| compound | symmetry | system | functional | remark | result |
|---|---|---|---|---|---|
| O-vacancy defect near the Hf0.5Zr0.5O2(100) (orthorhombic)/Al2O3 (amorphous) interface | - | 1.9 Å deep in the a-Al2O3 layer measured from interface 2, bonded to 3 Al | HISS | one site in one model; a metastable level in HSE06; not converged with the cell's size; the same calculation in HSE06 missed its lab check | defect charge transition energy (+1/0) above the valence band edge of orthorhombic Hf0.5Zr0.5O2 3.72 eV |
| hydrolysis of the Si–N bond in the SiBN cluster model SiF3-NHBH2 by H2O in aqueous solution | - | 3 additional explicit water molecules, pure water, associative mechanism | PBE0-D3(BJ)/SMD//B3LYP-D4 | this method missed its lab check; the change with temperature is unreliable; ωB97M-V's Si-N barriers are far below those from measured etch rates | log10 of the per-bond transition state theory rate in s⁻¹ at 80 °C in pure H2O 4.5; log10 of the per-bond transition state theory rate in s⁻¹ at 160 °C in pure H2O 4.6 |
| single boron atom on a pristine suspended single-layer 1H-WS2 membrane | - | - | r2SCAN+rVV10 | r2SCAN+rVV10 missed the one such barrier measured; bonds of the sheet break open | transition-state energy ETS for penetration (isolated-atom reference) -1.57 eV |
| In-Ga-Zn oxide (amorphous, 3:1:1 metal atomic ratio) | - | O atom (bonded to 4 In; 3.30 Å from the defect) at an O vacancy holding one H (charge -1; as H on metal; the missing O was bonded to 2 In and 1 Ga; nearest metals In at 2.0 Å, Ga at 2.2 Å, In at 2.3 Å, In at 3.4 Å and Ga at 3.6 Å) | DFT (r2SCAN) | not checked against measurements; a learned potential made the glass; metals trap two of the electrons, and in HSE06 such forms are almost never as stable as charge +1; without the cell's charged background, about 0.2 eV higher per unit of positive charge; with the core hole its sign may differ | initial-state oxygen 1s core-electron binding energy minus its mean value in the film without defects 0.75 eV; initial-state O 1s core-level binding energy shift relative to the same atom in the defect-free structure 0.04 eV |
| interstitial H near the a-Y2O3/a-SiO2 interface | - | 3.7 Å deep in the amorphous Y2O3 measured from interface #1, number of bonds: 1 to O for charge +1 e, 3 to Y for charge -1 e | DFT (r2SCAN) | one site in one model; includes a wider rearrangement of the stack; the H stays a proton, with its electrons on the stack's own atoms; its depth differs with its charge; the same calculation in HSE06 missed its lab check | effective correlation energy U_eff at charge state 0 -3.76 eV |
| a free-standing (111) film of 6 cation layers cut from polar orthorhombic (Pca21) HfO2 | - | polar axis c, with 1 × (OH⁻ added on the positive face and H⁺ added on the negative face), doped with 1 Al for Hf and 1 interstitial H per 45 Å² cell, dopants in the outermost cation layer at the polarization's positive face | one-shot HSE06 on r2SCAN+rVV10 orbitals and geometries | not checked against measurements; sensitive to the arrangement of H; the k-mesh can miss a band edge | ionization potential (IP) on the positive-polarization side 7.66 eV; ionisation potential at the negatively polarised face 6.95 eV; χ (P⁺ surface) 1.77 eV; Eea (negatively polarised face) 1.07 eV; calculated band gap Eg (counting any surface states) 5.88 eV |
| InGaZnO4 | - | knocked-on oxygen atom, Ga/Zn-ordered layered cell with b shortest and c longest, coordinated by 2 Ga and 2 Zn, 182-atom cell at 0 K, launched roughly opposite one of its bonds (≈3° off), 62° off the closest bond direction, 102° to c, missing the O atom 4.2 Å downrange by 1.0 Å | r2SCAN molecular dynamics | this method missed its lab check in oxides; may be off, as a trajectory didn't conserve energy well; may depend on the k-points and the cell's size; from the kinematics of one head-on collision with a free atom | lowest H ion impact energy that can deliver the threshold recoil for any residual damage 67.3 eV; lowest He ion impact energy that can deliver the threshold recoil for any residual damage 23.4 eV; lowest B ion impact energy that can deliver the threshold recoil for any residual damage 15.6 eV; lowest F ion impact energy that can deliver the threshold recoil for any residual damage 15.1 eV; lowest Ar ion impact energy that can deliver the threshold recoil for any residual damage 18.4 eV; lowest As ion impact energy that can deliver the threshold recoil for any residual damage 25.9 eV |
| α-quartz SiO2 | - | Ga at the Si position paired with the Cu interstitial (Ga_Si–Cu_i), charge -1, spin 1/2, about C1 symmetry, nucleus: O with 2 Si at 1.60 to 1.72 Å and 1 Cu at 2.29 Å, 2.29 Å from the atom with the most spin | r2SCAN on HSE06 geometries | this charge is never the stable one; in a test radical the isotropic part was over 25% off the all-electron value | a_iso(¹⁷O) -189 MHz; axial component of the ¹⁷O hyperfine tensor, (A∥ − A_iso)/2 -21.7 MHz |
| wurtzite AlN | P63mc | interstitial O, net spin 1 μB at charge -1 and 0 μB at charge -2, in a metastable form at charge -2 | HSE06 + one-dimensional multiphonon theory | one charge is never the lowest (negative U); one vibration describes it poorly; other routes probably dominate; such values missed their lab check badly, and real capture can be far faster | hole capture cross-section σp at room temperature via direct multiphonon emission, defect charge q = -2 before capture 3e-20 cm²; hole capture cross-section σp at 150 K via direct multiphonon emission, defect charge q = -2 before capture 3.1e-20 cm²; hole capture cross-section σp at 450 K via direct multiphonon emission, defect charge q = -2 before capture 5.1e-20 cm²; hole capture coefficient Cp at room temperature by direct multiphonon capture, initial charge state -2 2.8e-13 cm³/s; Ea of the hole-capture cross-section σp(T) around 300 K (initial charge state q = -2) 0.02 eV |
| GaAs | - | As-on-Ga antisite paired with B at the Ga position (As_Ga–B_Ga), minimum-energy configuration at every charge state | DD-r2SCAN | - | E(+2/+1) - E_VBM 0.31 eV; pressure coefficient of the (+2/+1) transition level relative to the valence band maximum 6 meV/GPa; rate of change with pressure of EC − ET for the (+2/+1) level 108 meV/GPa |
| hydroxylated monoclinic HfO2(001), with 7.6 bridging OH per nm², after adding 7.6 HF per nm² | - | one impact of a neutral 25 eV Ar atom, incident along the normal, aimed at a point 0.1 Å from the highest Hf atom, on a line that passes 0.70 Å from F at the top and 1.99 Å from H at the top, slab at 0 K, at the moment of the greatest force on the projectile | RPBE on r2SCAN geometries | not checked against measurements; one trajectory, not a mean | potential energy U, with U = 0 for the slab at rest and the projectile infinitely far away 7.97 eV |
| Ge on Zr's site in amorphous Cu50Zr50 | - | mean over sites | RPBE on r2SCAN geometries | not checked against measurements; a learned potential made the glass; only 1 site gave a value | substitution energy with bulk Ge and bulk Zr as reference states -0.20 eV |
| C-type Y2O3 | - | Ca at the Y position paired with N at the O position (Ca_Y–N_O), charge +2, spin 1, on the Y site with 6 O at a mean 2.28 Å, about C1 symmetry, nucleus: Ca with 5 O at 2.22 to 2.39 Å and 1 N at 2.45 Å, part of the defect, 2.45 Å from the atom with the most spin | DD-PBE0 on HSE06 geometries | the isotropic part lacks core polarization | ⁴³Ca Fermi-contact hyperfine constant 2.13 MHz; anisotropic ⁴³Ca hyperfine constant b (A∥ = a + 2b) -0.79 MHz |
| hydroxylated α-Al2O3(0001), with 15.3 bridging OH per nm² | - | Mg atom (bonded to 3 O of the surface) of the adsorbed product of the step O-H* + O-Mg(C5H5)* → (O)2Mg* + CpH (earlier: MgCp2 binds at O-H and loses Cp as CpH), coverage 0.73 per nm² | HSE06 ΔSCF on r2SCAN+rVV10 geometries | not checked against measurements; the product may have lower forms | core-level Mg 2p3/2 binding-energy shift relative to Mg bonded to 10 C in gaseous MgCp2 -2.59 eV |
| TiSi2 | #70 | free-standing (111) nanofilm (thickness 0.87 nm), a < b < c setting, 14 atomic layers, Si-terminated on both faces with the cut 0.28 Å above the next Si layer, ordered F adlayer of 4.4 atoms/nm² on the top face, 300 K, current along [10-1] | PBEsol on rescaled r2SCAN geometries | not checked against measurements | ballistic conductance per unit width 3.86 G₀/nm; specific ballistic conductance Gb/A 0.346 ×10¹⁵ S/m²; conductance per unit cross section relative to bulk in the ballistic limit 0.591; fraction of bulk conductivity at the same constant scattering time 0.356 |
| HfZrO4 | #4 | Ca at the Hf position (Ca_Hf), atomically ordered alloy, growth limit most favourable to defect formation, calcium and hafnium chemical potentials of -5.74 and -9.21 eV, respectively, measured from the elements | r2SCAN with HSE06 band edges | not checked against measurements | formation energy E_f of the defect with charge 0 for a Fermi level at the top of the valence band 3.48 eV; formation energy E_f of the defect with charge -2 for a Fermi level at the top of the valence band 5.44 eV; formation energy with the Fermi level at midgap -0.27 eV |
| amorphous Ga-Zn oxide (Ga:Zn = 1:2) | - | O atom (neighbours Ga at 1.85 Å (which has 4 O), Ga at 1.90 Å (4 O), Zn at 1.94 Å (4 O); 2.88 Å from the defect) at an O vacancy (charge +2; the missing O was bonded to 1 Ga and 3 Zn; nearest metals Zn at 2.1 Å, Ga at 2.3 Å, Zn at 2.5 Å, Zn at 2.7 Å and Zn at 2.9 Å) | LAK on r2SCAN geometries | such values missed their lab check; a learned potential made the glass; includes a lasting rearrangement of the glass | ¹⁷O C_Q 5.97 MHz; asymmetry parameter η of the electric field gradient tensor 0.65 |
| reaction NiCp(NO)* → Ni(cyclo[CCHCHCHCH])(NO)* + H* on Ni/Si-terminated NiSi(111) precovered with 5.2 CH3 per nm² | - | slab cell with a surface area of 1.16 nm² | harmonic transition-state theory on optB88-vdW//rev-vdW-DF2 | the same calculation in rev-vdW-DF2 missed its lab check on clean surfaces' barriers; the layer rearranges into a higher form than its reference, and a lower one may exist; an adsorbed state may be short-lived; the barrier may be too high, as the path starts above the reactants' lowest state; may be too fast, as any rise to the separated fragments isn't counted | 200 °C forward rate constant, log10(k/s⁻¹) -5.8; 300 °C forward rate constant, log10(k/s⁻¹) -2.6; 400 °C forward rate constant, log10(k/s⁻¹) -0.3 |
| the reaction AlH(CH3)2* → AlH(CH3)* + CH3* on Al-terminated RuAl(100) precovered with 2.5 (EtCp) per nm² | - | 1.61 nm² cell | optB88-vdW//rev-vdW-DF2 | the same calculation in rev-vdW-DF2 missed its lab check on clean surfaces' barriers; the layer rearranges into a higher form than its reference, and a lower one may exist; the barrier may be too high, as the path starts above the reactants' lowest state; the search may have missed a lower arrangement of the layer; the barrier may be too low, as DFT didn't follow the whole path | activation energy from the adsorbed reactant 1.49 eV; ETS − E(separately adsorbed products) 1.28 eV |
| Ti3SiC2 | P63/mmc | interstitial Be | optB86b-vdW on r2SCAN geometries | not checked against measurements | solution energy of Be relative to bulk Be 0.43 eV |
| reaction Ir(EtCp)(CO)2* → Ir(EtCp)(CO)* + CO* on Ir(111) precovered with 1.9 (EtCp) per nm² | - | slab cell with a surface area of 1.61 nm² | optB88-vdW//rev-vdW-DF2 | the same calculation in rev-vdW-DF2 missed its lab check on clean surfaces' barriers; an adsorbate's ring lies on the surface, and has nearly left its metal | activation energy from the adsorbed reactant 0.32 eV |
| gaseous Te(OH)2 | - | name: dihydroxotellurium | G0W0@ωB97X-D3(BJ)//ωB97X-D3(BJ) | - | vertical ionization energy from occupied level 1 (counted from the HOMO, degenerate levels as one) 8.4 eV |
| amorphous MgAl2O4 | - | one N2 molecule, at one cell's lowest site, centred 2.28 Å from the nearest atom of the undisturbed glass, closest contact N to Mg 2.10 Å | PBE0-D3(BJ) on r2SCAN+rVV10 geometries | not checked against measurements; a learned potential made the glass; bonds of the glass change | insertion energy (from the gas phase, negative when bound) 0.71 eV |
| hydrolysis of the Ti–O bond in the TiO2 cluster model Ti(OH)F2-OTi(OH)3 by H2O in aqueous solution | - | extra explicit H2O: 3, medium: pure water, reaction: hydrolysis | ωB97M-V/C-PCM//B3LYP-D4 | this method missed its lab check; the change with temperature is unreliable; the metal has fewer neighbors than in many solids, so may react far more easily than its film; the metal may hold too few waters; ωB97M-V's barriers on metals are below measured ones; forms with a further bridge, which can be much lower, were left out | log10 of the per-bond transition state theory rate in s⁻¹ at 80 °C in pure H2O 3.7; log10 of the per-bond transition state theory rate in s⁻¹ at 160 °C in pure H2O 5.2 |
| gallium zinc oxide (amorphous, 2 Ga per 1 Zn) | - | Ga atom (bonded to 4 O; 3.81 Å from the defect) at an O vacancy holding one H (charge +1; as H on metal; the missing O was bonded to 2 Ga and 1 Zn; nearest metals Ga at 1.7 Å, Zn at 1.8 Å, Ga at 3.0 Å, Zn at 3.3 Å and Ga at 3.5 Å) | LAK on r2SCAN geometries | such values missed their lab check; a learned potential made the glass | ⁷¹Ga quadrupole coupling constant (C_Q) -17.1 MHz |
| O vacancy occupied by a single H atom in amorphous In-Ga-Zn-O (In:Ga:Zn = 2:1:1) | - | site average | DD-PBE0 + transition-state theory with r2SCAN prefactors | a learned potential made the glass; not checked against measurements | log10(k/s⁻¹) of the lowest-barrier metal-to-metal H hop at 100 °C, q = +1 -9.6; log10(k/s⁻¹) of the lowest-barrier metal-to-metal H hop at 400 °C, q = +1 0.6 |
| adsorbed H2 on a molybdenum (321) surface already covered with 1.8 ethylbenzene molecules per square nanometer | - | 1.67 nm² cell, PhEt: ethylbenzene | optB88-vdW//rev-vdW-DF2 | the same calculation in rev-vdW-DF2 missed its lab check on clean surfaces; it may split as it lands; the clean surface's cell may differ in width | change in adsorption energy relative to the clean surface (positive = weaker binding) 0.14 eV |
| 2H-MoSe2 (space group P63/mmc) with Sb replacing 2.08% of the Se atoms (6.7×10²⁰ cm⁻³) | - | layered crystal in bulk form, neutral dopant superlattice, r2SCAN+rVV10 cell parameters of the undoped host, SOC excluded | TASK on r2SCAN+rVV10 geometries | not checked against measurements; the sampled k-points may miss some valleys | E_VBM − EF of the pure host at equal hole concentration with a homogeneous compensating background charge 0.304 eV |
| CHCHNH/Ni2Al3(10-11) (Al-terminated) | - | - | optB88-vdW//rev-vdW-DF2 | the same calculation in rev-vdW-DF2 missed its lab check | formation energy referenced to gas-phase CH4, NH3 and H2 0.76 eV |
| gaseous AlC6H20PSi2 in the saturated vapor over solid Al3(C6H18PSi2)3H6 (C6H18PSi2 has SMILES C[Si](C)(C)[P-][Si](C)(C)C) | - | molecular crystal, space group P63 | r2SCAN+rVV10//rev-vdW-DF2 | the same calculation in rev-vdW-DF2 missed its lab check on differences between like compounds; melting and decomposition are ignored | equilibrium mole fraction at the temperature corresponding to a vapor pressure of 1 mmHg 0.00010 |
| gaseous MnCp(CO)(PF3) | - | name: carbonyl(cyclopentadienyl)(trifluorophosphine)manganese | ωB97M-V//ωB97X-D3(BJ) | a ground state's spin is unsure | Eel(S = 0) − Eel(S = 1) 0.19 eV |
| H interstitial defect near the Si3N4–GaN(1-100) interface | - | z = 0.8 Å into a-Si3N4 (z = 0 at interface 2), nearest bonded atoms 1 N at q = +1, 1 Ga and 1 Si at q = -1 | TASK | one site in one model; the same calculation in HSE06 missed its lab check | Fermi level position above the GaN VBM where the stable charge state changes between +1 and -1 2.94 eV |